First-principles data

Compound  Case  Theory  Remark  Change in initial-state C 1s binding energy caused by the defect at one atom 0.8 Å from its centre [eV]  Change in initial-state C 1s binding energy caused by the defect at one atom 1.5 Å from its centre [eV]  Change in initial-state C 1s binding energy caused by the defect at one atom 2.3 Å from its centre [eV]  Initial-state Si 2p core-level shift (CLS) in binding energy due to the defect for a single atom at 2.6 Å from its centre (lower in value of 2 inequivalent sites there) [eV]  Initial-state Si 2p BE shift due to the defect for the atom with the higher of 2 distinct values 2.6 Å from its center [eV]  Change in initial-state O 1s binding energy caused by the defect at one atom 2.7 Å from its centre [eV]
model 4 of SiO2 on polar 4H-SiC surfaces  regular C-C bond with added NH (charge +1; spin moment 1 μB; 0.1 Å into the 4H-SiC from the interface at the Si face (0001) of 4H-SiC; nearest its centre are C at 0.8 Å, N at 0.9 Å and H at 1.3 Å) in a stack  PBEsol on HSE06 geometries  atoms' shifts narrowly missed their lab check; one small model of the interface; a bond of the stack has broken; the named bond stays whole, and another breaks  2.02  0.83  0.80  0.61  0.74  0.71